Relaxed structures from a DFT study of Al at the coincidence interface of Ir(111) with Al-terminated α-Al2O3(0001)

They can include metastable forms and reference structures, such as a clean host or a free molecule. Learned potentials proposed many of the starting structures, and made any amorphous part.

A periodic cell (Al33Ir72O48), relaxed in r2SCAN with the first 28 atoms held:
153
Lattice="8.1561 4.7089 0 -8.1561 4.7089 0 0 0 22.6307" pbc="T T T"
O 1.307 0.859 19.34
O 2.683 3.057 19.34
O -2.771 3.213 19.34
O 0.092 3.15 19.34
O 5.385 3.213 19.34
O -1.395 5.411 19.34
O 6.761 5.411 19.34
O -3.987 5.504 19.34
O 4.17 5.504 19.34
O 1.307 5.568 19.34
O 2.683 7.766 19.34
O 0.092 7.859 19.34
Al -1.358 2.355 19.855
Al -5.436 4.71 19.855
Al 2.72 4.71 19.855
Al -1.358 7.064 19.855
Ir 1.306 0.819 21.893
Ir 2.718 3.076 21.893
Ir -2.772 3.174 21.893
Ir 0.058 3.17 21.893
Ir 5.384 3.174 21.893
Ir -1.36 5.43 21.893
Ir 6.796 5.43 21.893
Ir -4.02 5.525 21.893
Ir 1.306 5.528 21.893
Ir 4.136 5.525 21.893
Ir 2.718 7.785 21.893
Ir 0.058 7.879 21.893
Ir 0.001 0 1.446
Ir -4.077 2.355 1.445
Ir -1.36 2.354 1.413
Ir 4.079 2.355 1.446
Ir -5.436 4.708 1.413
Ir 0.001 4.709 1.446
Ir 2.719 4.71 1.413
Ir -1.359 7.063 1.413
Ir 1.36 2.355 1.452
Ir -2.719 4.71 1.451
Ir 5.44 4.71 1.451
Ir 1.36 7.062 1.451
Ir -2.719 1.573 3.61
Ir 0.001 1.57 3.609
Ir 2.721 1.57 3.609
Ir -6.795 3.926 3.606
Ir -4.078 3.923 3.611
Ir -1.356 3.924 3.607
Ir 1.36 3.925 3.608
Ir 4.078 3.925 3.607
Ir -2.718 6.282 3.609
Ir -0.001 6.277 3.61
Ir 2.723 6.279 3.611
Ir -1.355 8.633 3.61
Ir -1.356 0.784 5.826
Ir -2.729 3.144 5.819
Ir -0.004 3.146 5.818
Ir 2.729 3.143 5.817
Ir 5.444 3.145 5.818
Ir -6.796 5.487 5.818
Ir -4.075 5.497 5.826
Ir -1.363 5.497 5.818
Ir 1.359 5.495 5.826
Ir 4.089 5.505 5.818
Ir 0.004 7.843 5.817
Ir 2.725 7.837 5.818
Ir -1.362 2.366 7.976
Ir 1.362 2.357 7.972
Ir 4.095 2.373 8.003
Ir -5.441 4.7 7.976
Ir -2.718 4.706 7.996
Ir -0.02 4.715 8.003
Ir 2.734 4.709 7.976
Ir 5.437 4.714 7.996
Ir -1.357 7.065 7.997
Ir 1.367 7.066 7.996
Ir 0.01 9.398 8.002
Ir -4.076 2.356 8.06
Ir -0.041 1.526 10.115
Ir 1.345 3.985 10.116
Ir -5.378 6.263 10.116
Ir -2.695 1.563 10.209
Ir -4.082 3.948 10.21
Ir -1.391 3.913 10.188
Ir 4.085 3.957 10.188
Ir -2.685 6.265 10.19
Ir -0.002 6.313 10.189
Ir 2.702 6.263 10.209
Ir -1.387 8.614 10.188
Ir 1.387 8.612 10.189
Al 1.36 2.355 11.96
Al -4.077 2.355 12.343
Al 8.117 4.686 12.317
Al 0.001 4.756 12.317
Al -4.037 7.041 12.317
O -1.399 3.911 12.918
O 6.698 3.922 12.917
O -4.051 4.009 12.896
O 4.087 3.967 12.92
O -2.665 6.195 12.916
O 5.498 6.214 12.896
O 2.634 6.26 12.896
O 0.048 6.367 12.917
O 1.393 8.605 12.919
O 0.128 1.611 13.067
O 2.62 1.66 13.066
O 1.332 3.794 13.067
Al -1.373 2.36 13.82
Al -5.434 4.695 13.82
Al 2.731 4.72 13.821
Al -1.358 7.064 13.793
Al -2.712 4.707 14.044
Al 5.433 4.705 14.045
Al 1.359 7.071 14.044
Al 1.36 2.355 14.472
O -2.622 3.098 15.044
O -5.447 3.244 15.044
O 3.995 5.433 15.044
O -1.369 0.901 15.052
O -0.123 3.087 15.141
O 2.736 3.273 15.141
O -6.688 5.413 15.141
O -4.171 5.428 15.052
O 1.465 5.446 15.052
O -1.371 5.607 15.05
O -2.614 7.804 15.051
O -0.09 7.782 15.05
Al -4.077 2.355 15.872
Al -0.007 4.75 15.905
Al -4.038 7.051 15.905
Al -0.029 9.391 15.905
Al -1.374 2.361 16.398
Al -5.434 4.693 16.398
Al 2.733 4.72 16.398
Al -1.358 7.064 16.361
O 0.003 1.46 17.229
O 2.815 1.627 17.229
O -4.066 3.812 17.219
O 4.098 3.82 17.234
O -1.277 3.994 17.234
O 1.264 3.979 17.229
O 6.888 3.981 17.219
O 0.005 6.173 17.219
O -2.812 6.329 17.219
O 2.812 6.346 17.219
O 5.335 6.326 17.219
O 1.26 8.67 17.234
Al 1.361 2.355 18.197
Al -2.718 4.711 18.19
Al 5.44 4.709 18.19
Al 1.36 7.064 18.19
Al -4.077 2.355 18.45
Al 4.079 2.358 18.456
Al -8.153 4.708 18.456
Al -0.001 4.709 18.456

A periodic cell (Al33Ir71O48), relaxed in r2SCAN with the first 28 atoms held:
152
Lattice="8.1561 4.7089 0 -8.1561 4.7089 0 0 0 22.6307" pbc="T T T"
O 1.307 0.859 19.34
O 2.683 3.057 19.34
O -2.771 3.213 19.34
O 0.092 3.15 19.34
O 5.385 3.213 19.34
O -1.395 5.411 19.34
O 6.761 5.411 19.34
O -3.987 5.504 19.34
O 4.17 5.504 19.34
O 1.307 5.568 19.34
O 2.683 7.766 19.34
O 0.092 7.859 19.34
Al -1.358 2.355 19.855
Al -5.436 4.71 19.855
Al 2.72 4.71 19.855
Al -1.358 7.064 19.855
Ir 1.306 0.819 21.893
Ir 2.718 3.076 21.893
Ir -2.772 3.174 21.893
Ir 0.058 3.17 21.893
Ir 5.384 3.174 21.893
Ir -1.36 5.43 21.893
Ir 6.796 5.43 21.893
Ir -4.02 5.525 21.893
Ir 1.306 5.528 21.893
Ir 4.136 5.525 21.893
Ir 2.718 7.785 21.893
Ir 0.058 7.879 21.893
Ir -1.364 2.349 1.435
Ir -5.444 4.707 1.435
Ir 2.713 4.707 1.44
Ir -1.366 7.059 1.435
Ir 1.355 2.347 1.476
Ir -2.722 4.702 1.48
Ir -0.007 4.702 1.472
Ir 5.432 4.704 1.475
Ir -4.087 7.056 1.473
Ir 1.354 7.059 1.474
Ir 4.07 7.058 1.472
Ir -0.01 9.41 1.478
Ir -0.01 1.562 3.657
Ir -4.089 3.917 3.653
Ir -1.362 3.913 3.665
Ir 1.35 3.917 3.653
Ir 4.067 3.917 3.654
Ir -5.445 6.271 3.663
Ir -2.728 6.271 3.653
Ir -0.009 6.27 3.652
Ir 2.71 6.278 3.666
Ir 5.427 6.274 3.652
Ir -1.372 8.622 3.665
Ir 1.35 8.627 3.656
Ir -2.738 3.131 5.897
Ir -0.014 3.136 5.884
Ir 2.711 3.128 5.897
Ir -6.806 5.485 5.899
Ir -4.089 5.488 5.899
Ir -1.371 5.489 5.896
Ir 1.344 5.478 5.897
Ir 4.071 5.482 5.896
Ir 6.794 5.494 5.895
Ir -2.724 7.842 5.876
Ir 0.001 7.841 5.897
Ir 2.711 7.834 5.885
Ir 1.372 2.329 8.097
Ir -1.369 2.355 8.07
Ir -5.448 4.724 8.105
Ir -2.739 4.699 8.083
Ir -0.016 4.694 8.118
Ir 2.704 4.691 8.079
Ir 5.432 4.692 8.059
Ir -4.099 7.046 8.128
Ir -1.373 7.061 8.064
Ir 1.359 7.051 8.072
Ir 4.059 7.053 8.122
Ir -0.006 9.409 8.122
Ir -0.039 1.583 10.271
Ir -1.412 3.882 10.282
Ir 1.393 3.877 10.281
Ir 4.04 3.915 10.273
Ir -4.093 3.975 10.296
Ir -2.734 6.241 10.277
Ir 2.659 6.245 10.28
Ir 5.441 6.231 10.296
Ir -0.029 6.298 10.297
Ir -1.42 8.596 10.27
Ir 1.356 8.586 10.287
Al 2.545 1.479 10.61
Al 0.003 4.712 12.335
Al 8.128 4.702 12.331
Al 4.086 7.041 12.334
Al -3.949 7.133 12.381
O -5.469 6.259 12.618
O 1.424 3.848 12.846
O -4.027 4.001 12.814
O 1.413 8.572 12.827
O 0.055 1.644 12.865
O -1.436 3.909 12.858
O 6.703 3.91 12.895
O 4.13 4.041 12.909
O -2.62 6.191 12.891
O 5.502 6.204 12.871
O 2.632 6.274 12.865
O 0.053 6.359 12.87
Al -5.421 4.723 13.703
Al -1.35 2.355 13.758
Al 2.718 4.719 13.768
Al -1.329 7.063 13.786
Al 1.347 2.376 14.015
Al -2.699 4.705 14.018
Al 1.374 7.073 14.015
Al 5.448 4.719 14.053
O -1.355 0.904 15.017
O -2.617 3.097 15.003
O -0.085 3.086 15.004
O 2.717 3.231 14.978
O -5.43 3.266 14.984
O 1.466 5.446 15.01
O 3.988 5.439 15.027
O -6.677 5.463 14.95
O -4.172 5.455 14.953
O -1.354 5.604 15.022
O -2.609 7.802 15.026
O -0.069 7.794 15.011
Al -8.138 4.718 15.85
Al -4.074 2.365 15.857
Al 4.083 2.358 15.856
Al 0.008 4.713 15.863
Al -1.355 2.358 16.345
Al -5.427 4.713 16.317
Al 2.725 4.721 16.347
Al -1.355 7.066 16.354
O 0.019 1.464 17.185
O -2.812 1.624 17.197
O 2.814 1.63 17.179
O -4.067 3.823 17.182
O 4.084 3.816 17.192
O -6.885 3.984 17.178
O -1.262 3.985 17.196
O 1.27 3.975 17.191
O 6.894 3.989 17.197
O 0.013 6.173 17.199
O -2.817 6.325 17.192
O 2.811 6.35 17.194
Al 1.364 2.356 18.175
Al -2.716 4.71 18.177
Al 5.44 4.711 18.177
Al 1.362 7.069 18.177
Al 0.002 0.003 18.436
Al -4.076 2.356 18.439
Al 0.003 4.71 18.442
Al -4.076 7.063 18.439

A periodic cell (Al33Ir71O48), relaxed in r2SCAN with the first 28 atoms held:
152
Lattice="8.1561 4.7089 0 -8.1561 4.7089 0 0 0 22.6307" pbc="T T T"
O 1.307 0.859 19.34
O 2.683 3.057 19.34
O -2.771 3.213 19.34
O 0.092 3.15 19.34
O 5.385 3.213 19.34
O -1.395 5.411 19.34
O 6.761 5.411 19.34
O -3.987 5.504 19.34
O 4.17 5.504 19.34
O 1.307 5.568 19.34
O 2.683 7.766 19.34
O 0.092 7.859 19.34
Al -1.358 2.355 19.855
Al -5.436 4.71 19.855
Al 2.72 4.71 19.855
Al -1.358 7.064 19.855
Ir 1.306 0.819 21.893
Ir 2.718 3.076 21.893
Ir -2.772 3.174 21.893
Ir 0.058 3.17 21.893
Ir 5.384 3.174 21.893
Ir -1.36 5.43 21.893
Ir 6.796 5.43 21.893
Ir -4.02 5.525 21.893
Ir 1.306 5.528 21.893
Ir 4.136 5.525 21.893
Ir 2.718 7.785 21.893
Ir 0.058 7.879 21.893
Ir -1.358 2.354 1.434
Ir -5.438 4.707 1.435
Ir 2.719 4.708 1.439
Ir -1.359 7.064 1.434
Ir 0.001 0 1.48
Ir -4.077 2.354 1.485
Ir 1.358 2.355 1.474
Ir -2.718 4.71 1.478
Ir 0.001 4.709 1.485
Ir 5.439 4.708 1.474
Ir -4.077 7.063 1.485
Ir 1.36 7.066 1.474
Ir -2.719 1.571 3.656
Ir 0 1.569 3.664
Ir -6.796 3.926 3.663
Ir -4.081 3.931 3.663
Ir -1.361 3.918 3.663
Ir 1.364 3.919 3.662
Ir 4.083 3.931 3.663
Ir -5.435 6.278 3.656
Ir -2.71 6.28 3.663
Ir 0 6.278 3.656
Ir 2.713 6.279 3.662
Ir -1.356 8.633 3.664
Ir -1.351 0.782 5.903
Ir 1.355 0.783 5.902
Ir -5.444 3.145 5.907
Ir -2.717 3.141 5.908
Ir 0.001 3.13 5.908
Ir 2.722 3.139 5.907
Ir 5.449 3.145 5.909
Ir -4.075 5.496 5.908
Ir -1.357 5.492 5.907
Ir 1.361 5.495 5.908
Ir 4.079 5.496 5.907
Ir 0.002 7.857 5.903
Ir -1.345 2.336 8.091
Ir 1.349 2.336 8.087
Ir -4.076 2.356 8.12
Ir 4.081 2.356 8.122
Ir -5.458 4.709 8.09
Ir -2.716 4.71 8.087
Ir 0.003 4.71 8.12
Ir 2.721 4.71 8.088
Ir 5.463 4.709 8.087
Ir -1.346 7.085 8.09
Ir 1.351 7.085 8.088
Al 0.002 0.001 8.215
Ir -2.647 1.529 10.3
Ir 2.649 1.531 10.298
Ir 0.004 1.653 10.303
Ir -6.724 3.883 10.303
Ir -1.421 3.893 10.293
Ir 1.422 3.891 10.293
Ir 6.726 3.884 10.303
Ir -4.071 3.994 10.294
Ir 4.08 3.994 10.294
Ir -2.659 6.241 10.294
Ir 2.659 6.243 10.293
Ir 0.004 6.36 10.3
Al 0.001 0.001 12.328
Al -4.078 2.356 12.325
Al 4.079 2.355 12.325
Al 0.002 4.708 12.325
O 2.629 1.56 12.839
O 0.037 1.652 12.84
O -1.449 3.914 12.838
O 1.415 3.85 12.84
O 6.709 3.915 12.84
O -4.041 4.009 12.839
O 4.116 4.009 12.838
O -2.663 6.206 12.837
O 5.493 6.206 12.837
O 2.628 6.269 12.839
O 0.037 6.363 12.837
O 1.413 8.561 12.84
Al -1.358 2.355 13.746
Al -5.436 4.709 13.747
Al 2.72 4.709 13.746
Al -1.358 7.064 13.746
Al 1.361 2.355 14.009
Al -2.718 4.709 14.007
Al 5.438 4.709 14.009
Al 1.361 7.064 14.009
O -1.365 0.894 14.991
O -2.621 3.09 14.991
O -0.09 3.08 14.992
O -5.443 3.249 14.992
O 2.714 3.248 14.992
O -6.699 5.446 14.992
O -4.168 5.435 14.991
O 1.457 5.445 14.991
O 3.988 5.435 14.991
O -1.364 5.603 14.991
O -2.62 7.8 14.991
O -0.09 7.789 14.991
Al 0.001 0 15.848
Al -4.077 2.355 15.848
Al 4.079 2.355 15.848
Al 0.001 4.709 15.848
Al -1.358 2.355 16.333
Al -5.436 4.71 16.333
Al 2.72 4.71 16.333
Al -1.358 7.064 16.333
O 0.007 1.461 17.187
O 2.811 1.63 17.187
O -4.07 3.816 17.187
O 4.086 3.816 17.187
O -1.267 3.985 17.186
O 1.263 3.974 17.186
O 6.889 3.985 17.186
O 0.008 6.17 17.187
O -2.815 6.328 17.186
O 2.811 6.339 17.187
O 5.341 6.328 17.187
O 1.263 8.683 17.187
Al 1.36 2.355 18.173
Al -2.718 4.71 18.172
Al 5.439 4.709 18.172
Al 1.361 7.064 18.173
Al 0.001 0.001 18.435
Al -4.077 2.355 18.435
Al 4.079 2.355 18.435
Al 0.001 4.709 18.435

A periodic cell (Al33Ir71O48), relaxed in r2SCAN with the first 28 atoms held:
152
Lattice="8.1561 4.7089 0 -8.1561 4.7089 0 0 0 22.6307" pbc="T T T"
O 1.307 0.859 19.34
O 2.683 3.057 19.34
O -2.771 3.213 19.34
O 0.092 3.15 19.34
O 5.385 3.213 19.34
O -1.395 5.411 19.34
O 6.761 5.411 19.34
O -3.987 5.504 19.34
O 4.17 5.504 19.34
O 1.307 5.568 19.34
O 2.683 7.766 19.34
O 0.092 7.859 19.34
Al -1.358 2.355 19.855
Al -5.436 4.71 19.855
Al 2.72 4.71 19.855
Al -1.358 7.064 19.855
Ir 1.306 0.819 21.893
Ir 2.718 3.076 21.893
Ir -2.772 3.174 21.893
Ir 0.058 3.17 21.893
Ir 5.384 3.174 21.893
Ir -1.36 5.43 21.893
Ir 6.796 5.43 21.893
Ir -4.02 5.525 21.893
Ir 1.306 5.528 21.893
Ir 4.136 5.525 21.893
Ir 2.718 7.785 21.893
Ir 0.058 7.879 21.893
Ir -1.358 2.353 1.434
Ir -5.437 4.711 1.434
Ir 2.718 4.708 1.434
Ir -1.359 7.064 1.437
Ir 0.001 0.002 1.469
Ir -4.077 2.354 1.473
Ir 1.36 2.355 1.485
Ir -2.719 4.709 1.488
Ir 0.004 4.708 1.469
Ir 5.438 4.71 1.487
Ir -4.079 7.062 1.47
Ir 1.36 7.064 1.487
Ir -2.713 1.575 3.662
Ir 0.002 1.573 3.666
Ir 2.718 1.57 3.666
Ir -4.083 3.926 3.662
Ir -1.361 3.925 3.652
Ir 1.362 3.922 3.665
Ir 4.081 3.927 3.652
Ir -2.721 6.284 3.66
Ir -0.001 6.273 3.661
Ir 2.723 6.273 3.662
Ir -1.351 8.634 3.661
Ir 1.361 8.63 3.652
Ir -1.349 0.788 5.908
Ir 1.362 0.789 5.905
Ir -5.435 3.137 5.904
Ir -2.719 3.141 5.905
Ir 0.005 3.14 5.905
Ir 2.719 3.137 5.904
Ir 5.441 3.141 5.905
Ir -4.083 5.5 5.907
Ir -1.357 5.495 5.904
Ir 1.361 5.486 5.908
Ir 4.083 5.496 5.905
Ir 0.001 7.848 5.905
Ir 0.014 0.019 8.12
Ir -4.075 2.356 8.126
Ir -1.339 2.356 8.086
Al 1.362 2.356 8.115
Ir 4.061 2.356 8.12
Ir -5.443 4.724 8.087
Ir -2.716 4.71 8.087
Ir 0.012 4.693 8.122
Ir 2.712 4.695 8.086
Ir 5.439 4.711 8.087
Ir -1.357 7.063 8.088
Ir 1.364 7.064 8.087
Ir 0.011 1.617 10.269
Ir 2.674 1.554 10.268
Ir -6.744 3.91 10.291
Ir -1.396 3.888 10.29
Ir 1.399 3.893 10.269
Ir 6.734 3.892 10.296
Ir -4.069 3.984 10.297
Ir 4.068 3.976 10.292
Ir -2.656 6.24 10.297
Ir 5.488 6.244 10.296
Ir 2.665 6.254 10.294
Ir 0.006 6.351 10.298
Al 0.004 0.013 12.331
Al -4.077 2.354 12.33
Al 4.068 2.352 12.331
Al 0.01 4.7 12.331
O -1.447 3.915 12.842
O 6.708 3.915 12.826
O -4.043 4.013 12.829
O 4.116 4.006 12.843
O -2.664 6.206 12.826
O 5.498 6.206 12.83
O 2.627 6.264 12.831
O 0.038 6.362 12.824
O 1.413 8.561 12.842
O 2.625 1.565 12.859
O 0.045 1.655 12.861
O 1.413 3.844 12.86
Al -1.355 2.356 13.749
Al -5.438 4.711 13.748
Al 2.719 4.707 13.749
Al -1.358 7.064 13.737
Al 1.361 2.355 14.022
Al -2.717 4.71 14.005
Al 5.439 4.709 14.005
Al 1.36 7.064 14.005
O -1.367 0.892 14.992
O -2.623 3.09 14.988
O -0.093 3.08 15.004
O -5.441 3.247 14.988
O 2.715 3.251 15.003
O -6.696 5.443 15.003
O -4.165 5.433 14.992
O 1.457 5.449 14.992
O 3.989 5.437 14.989
O -1.363 5.604 14.986
O -2.619 7.798 14.986
O -0.091 7.789 14.986
Al -4.077 2.355 15.847
Al -8.156 4.708 15.848
Al 0.001 4.711 15.848
Al -4.075 7.063 15.848
Al -1.357 2.356 16.334
Al -5.437 4.71 16.334
Al 2.72 4.708 16.334
Al -1.358 7.064 16.329
O 0.007 1.46 17.189
O 2.812 1.63 17.189
O -4.071 3.816 17.187
O 4.088 3.817 17.188
O -1.269 3.986 17.188
O 1.263 3.975 17.189
O 6.889 3.983 17.186
O 0.007 6.171 17.186
O -2.814 6.329 17.185
O 2.811 6.339 17.187
O 5.341 6.329 17.187
O 1.263 8.68 17.188
Al 1.361 2.355 18.172
Al -2.718 4.71 18.172
Al 5.439 4.71 18.172
Al 1.36 7.063 18.172
Al 0.001 0.001 18.434
Al -4.077 2.355 18.434
Al 4.079 2.355 18.434
Al 0.001 4.71 18.434

A periodic cell (Al33Ir71O48), relaxed in r2SCAN with the first 28 atoms held:
152
Lattice="8.1561 4.7089 0 -8.1561 4.7089 0 0 0 22.6307" pbc="T T T"
O 1.307 0.859 19.34
O 2.683 3.057 19.34
O -2.771 3.213 19.34
O 0.092 3.15 19.34
O 5.385 3.213 19.34
O -1.395 5.411 19.34
O 6.761 5.411 19.34
O -3.987 5.504 19.34
O 4.17 5.504 19.34
O 1.307 5.568 19.34
O 2.683 7.766 19.34
O 0.092 7.859 19.34
Al -1.358 2.355 19.855
Al -5.436 4.71 19.855
Al 2.72 4.71 19.855
Al -1.358 7.064 19.855
Ir 1.306 0.819 21.893
Ir 2.718 3.076 21.893
Ir -2.772 3.174 21.893
Ir 0.058 3.17 21.893
Ir 5.384 3.174 21.893
Ir -1.36 5.43 21.893
Ir 6.796 5.43 21.893
Ir -4.02 5.525 21.893
Ir 1.306 5.528 21.893
Ir 4.136 5.525 21.893
Ir 2.718 7.785 21.893
Ir 0.058 7.879 21.893
Ir -1.359 2.354 1.448
Ir 0.002 0.003 1.469
Ir -4.075 2.353 1.469
Ir 1.358 2.353 1.473
Ir 4.079 2.355 1.473
Ir -5.435 4.708 1.451
Ir -2.715 4.709 1.473
Ir -0.001 4.708 1.47
Ir 2.717 4.708 1.45
Ir 5.437 4.712 1.473
Ir -1.359 7.065 1.451
Ir 1.36 7.064 1.476
Ir -2.715 1.571 3.665
Ir -0.001 1.573 3.665
Ir 2.717 1.574 3.661
Ir -6.802 3.927 3.66
Ir -4.081 3.928 3.652
Ir -1.358 3.921 3.665
Ir 1.364 3.927 3.651
Ir 4.085 3.926 3.662
Ir -2.72 6.274 3.661
Ir 0.003 6.274 3.661
Ir 2.725 6.283 3.661
Ir -1.358 8.628 3.651
Ir -1.356 0.788 5.903
Ir 1.354 0.79 5.907
Ir -5.437 3.14 5.905
Ir -2.714 3.14 5.904
Ir -0.001 3.139 5.903
Ir 2.723 3.142 5.904
Ir -4.078 5.496 5.904
Ir -1.356 5.486 5.907
Ir 1.363 5.496 5.905
Ir 4.087 5.501 5.908
Ir -2.717 7.847 5.905
Ir 0.003 7.849 5.905
Ir -0.008 0.019 8.122
Ir -4.054 2.358 8.12
Al -1.356 2.356 8.116
Ir 1.344 2.355 8.083
Ir 4.081 2.356 8.124
Ir -5.434 4.712 8.09
Ir -2.707 4.696 8.084
Ir -0.007 4.693 8.12
Ir 2.722 4.709 8.091
Ir 5.449 4.726 8.083
Ir -1.358 7.065 8.09
Ir 1.361 7.065 8.085
Ir -2.675 1.553 10.266
Ir -0.003 1.617 10.267
Ir -6.732 3.888 10.298
Ir -1.395 3.897 10.264
Ir 1.397 3.886 10.292
Ir 6.746 3.914 10.29
Ir -4.059 3.975 10.292
Ir 4.079 3.986 10.296
Ir -5.488 6.248 10.294
Ir 2.658 6.243 10.296
Ir -2.664 6.252 10.297
Ir 0.003 6.352 10.297
Al -0.001 0.016 12.332
Al -4.062 2.35 12.332
Al 4.078 2.355 12.329
Al -0.011 4.701 12.332
O 2.626 1.559 12.832
O 1.412 3.852 12.839
O 6.709 3.917 12.84
O -4.039 4.006 12.839
O 4.116 4.013 12.83
O -2.66 6.204 12.829
O 2.631 6.268 12.826
O 0.036 6.362 12.826
O 1.415 8.563 12.825
O 0.034 1.658 12.862
O -1.45 3.91 12.863
O 5.498 6.208 12.864
Al -5.436 4.709 13.742
Al 2.719 4.71 13.741
Al -1.358 7.065 13.741
Al -1.358 2.356 13.766
Al 1.358 2.355 14.011
Al -2.716 4.707 14.011
Al 5.44 4.713 14.012
Al 1.36 7.064 13.999
O -1.366 0.893 15.006
O -2.621 3.094 15.006
O -0.087 3.08 15.006
O -5.443 3.247 14.986
O 2.715 3.248 14.988
O -6.696 5.443 14.992
O -4.167 5.436 14.988
O 1.456 5.447 14.986
O 3.985 5.434 14.992
O -1.364 5.607 14.992
O -2.622 7.799 14.988
O -0.088 7.79 14.986
Al -4.079 2.355 15.849
Al 4.079 2.355 15.847
Al -8.154 4.708 15.849
Al 0.002 4.712 15.848
Al -1.358 2.355 16.342
Al -5.437 4.71 16.331
Al 2.72 4.71 16.331
Al -1.358 7.063 16.331
O 0.009 1.461 17.192
O 2.811 1.631 17.186
O -4.073 3.817 17.188
O 4.086 3.816 17.186
O -1.267 3.986 17.191
O 1.265 3.976 17.188
O 6.89 3.982 17.188
O 0.008 6.171 17.186
O -2.815 6.328 17.186
O 2.81 6.34 17.186
O 5.34 6.327 17.191
O 1.263 8.682 17.186
Al 1.361 2.355 18.172
Al -2.718 4.71 18.172
Al 5.438 4.709 18.172
Al 1.36 7.064 18.171
Al 0.002 0.001 18.435
Al -4.077 2.355 18.435
Al 4.079 2.355 18.433
Al 0.001 4.71 18.435

A periodic cell (Al33Ir72O48), relaxed in r2SCAN with the first 28 atoms held:
153
Lattice="8.1561 4.7089 0 -8.1561 4.7089 0 0 0 22.6307" pbc="T T T"
O 1.307 0.859 19.34
O 2.683 3.057 19.34
O -2.771 3.213 19.34
O 0.092 3.15 19.34
O 5.385 3.213 19.34
O -1.395 5.411 19.34
O 6.761 5.411 19.34
O -3.987 5.504 19.34
O 4.17 5.504 19.34
O 1.307 5.568 19.34
O 2.683 7.766 19.34
O 0.092 7.859 19.34
Al -1.358 2.355 19.855
Al -5.436 4.71 19.855
Al 2.72 4.71 19.855
Al -1.358 7.064 19.855
Ir 1.306 0.819 21.893
Ir 2.718 3.076 21.893
Ir -2.772 3.174 21.893
Ir 0.058 3.17 21.893
Ir 5.384 3.174 21.893
Ir -1.36 5.43 21.893
Ir 6.796 5.43 21.893
Ir -4.02 5.525 21.893
Ir 1.306 5.528 21.893
Ir 4.136 5.525 21.893
Ir 2.718 7.785 21.893
Ir 0.058 7.879 21.893
Ir -4.077 2.355 1.443
Ir -1.359 2.354 1.411
Ir 1.362 2.354 1.449
Ir 4.079 2.355 1.442
Ir -8.155 4.709 1.443
Ir -5.438 4.71 1.41
Ir -2.718 4.711 1.449
Ir 0.002 4.709 1.443
Ir 2.721 4.71 1.41
Ir 5.437 4.709 1.449
Ir -1.358 7.062 1.41
Ir 1.36 7.064 1.449
Ir -2.717 1.572 3.604
Ir -0.001 1.571 3.604
Ir -6.798 3.926 3.604
Ir -4.078 3.925 3.603
Ir -1.356 3.923 3.604
Ir 1.361 3.926 3.603
Ir 4.079 3.923 3.606
Ir -5.433 6.28 3.606
Ir -2.719 6.281 3.605
Ir 0.002 6.277 3.605
Ir 2.722 6.281 3.605
Ir -1.356 8.633 3.603
Ir -5.441 3.145 5.811
Ir -2.725 3.143 5.81
Ir 0.009 3.147 5.809
Ir 2.735 3.144 5.811
Ir -6.795 5.492 5.82
Ir -4.085 5.506 5.812
Ir -1.354 5.496 5.819
Ir 1.368 5.498 5.812
Ir 4.079 5.497 5.819
Ir 6.801 5.486 5.81
Ir -2.72 7.836 5.812
Ir 0.002 7.843 5.812
Ir -4.093 2.376 7.991
Ir -1.356 2.356 7.961
Ir 1.369 2.37 7.963
Ir -5.433 4.714 7.991
Ir -2.73 4.71 7.963
Ir 0.028 4.716 7.991
Ir 2.724 4.707 7.991
Ir 5.448 4.699 7.964
Ir -1.361 7.064 7.991
Ir 1.362 7.065 7.994
Ir -0.005 9.394 7.992
Ir 4.081 2.356 8.052
Ir 0.062 1.514 10.092
Ir -1.34 4.004 10.092
Ir 5.36 6.257 10.091
Ir 2.701 1.57 10.201
Ir 1.387 3.912 10.178
Ir 4.089 3.942 10.202
Ir -4.078 3.955 10.179
Ir -2.708 6.263 10.203
Ir 0.009 6.314 10.189
Ir 2.686 6.267 10.188
Ir -1.383 8.617 10.178
Ir 1.387 8.61 10.188
Al -1.359 2.354 11.864
Al 4.079 2.355 12.348
Al -8.127 4.7 12.319
Al -0.004 4.738 12.319
Al 4.057 7.044 12.319
O 2.616 1.574 12.901
O 1.364 3.846 12.928
O -4.011 3.967 12.928
O 4.134 4.012 12.901
O 6.728 3.961 12.927
O -2.67 6.188 12.9
O 2.635 6.266 12.901
O 0.032 6.358 12.901
O 1.414 8.567 12.901
O -2.613 1.612 13.028
O -0.088 1.64 13.027
O -1.374 3.813 13.027
Al -5.428 4.706 13.773
Al 2.712 4.704 13.774
Al -1.359 7.073 13.773
Al 1.361 7.064 14.045
Al 1.375 2.365 14.087
Al -2.734 4.717 14.086
Al 5.44 4.692 14.086
Al -1.358 2.355 14.18
O -5.449 3.255 15.044
O 2.72 3.256 15.042
O -6.707 5.45 15.041
O -4.178 5.436 15.041
O 1.467 5.448 15.044
O 3.996 5.44 15.041
O -1.364 5.593 15.041
O -2.617 7.79 15.041
O -0.092 7.78 15.043
O -1.401 0.87 15.172
O -2.623 3.135 15.172
O -0.051 3.06 15.172
Al 4.079 2.355 15.88
Al 0.016 4.733 15.899
Al 4.052 7.065 15.899
Al 0.014 9.394 15.899
Al -5.437 4.712 16.358
Al 2.723 4.709 16.358
Al -1.36 7.062 16.358
Al -1.358 2.355 16.561
O 2.81 1.633 17.211
O -4.085 3.82 17.232
O 4.088 3.815 17.211
O 1.274 3.985 17.232
O 0.008 6.172 17.213
O -2.817 6.326 17.211
O 2.809 6.339 17.213
O -1.263 8.679 17.232
O 1.264 8.681 17.213
O 0.023 1.451 17.261
O -1.266 4.003 17.261
O 5.324 6.32 17.261
Al 1.373 2.36 18.194
Al -2.727 4.718 18.194
Al 5.436 4.697 18.194
Al 1.36 7.064 18.18
Al 4.079 2.355 18.444
Al 0.005 4.715 18.461
Al 4.072 7.065 18.461
Al 0.004 9.412 18.461
